Ca4(CN2)N2(001) surface (Pnma)
functional: r2SCAN
surface energy: 0.78 J/m2

Au2TlSb2(100) surface (C2/m)
functional: r2SCAN+rVV10
surface energy: 0.66 J/m2

ZnZrNb2O8(120) surface (P2)
functional: r2SCAN
surface energy: 1.11 J/m2

Lu2Zr2O7 (C2/m), (021) surface
functional: r2SCAN+rVV10
surface energy: 1.35 J/m2

Cd4GeSe6(101) surface (Cc)
functional: r2SCAN+rVV10
surface energy: 0.49 J/m2

Pd13Si2(023) surface (P-1)
functional: r2SCAN
surface energy: 1.43 J/m2

CuCd2InSe4 (Cm), (31-3) surface
functional: RPBE
surface energy: 0.18 J/m2

Sn5Se7(102) surface (P2_1/m)
functional: r2SCAN
surface energy: 0.07 J/m2

Fe2Pt3(151) surface (Fdd2)
functional: r2SCAN
surface energy: 1.78 J/m2

Ba3CdO(114) surface (I4/mcm)
functional: r2SCAN+rVV10
surface energy: 0.57 J/m2

Ni2V4O9 (Cc), (101) surface
functional: r2SCAN+rVV10
surface energy: 1.51 J/m2

Hf11N12(21-1) surface (P-1)
functional: r2SCAN
surface energy: 1.67 J/m2